## BaCuSb (space group P63/mmc)
DFT-r2SCAN results
bulk modulus B_0: 49 GPa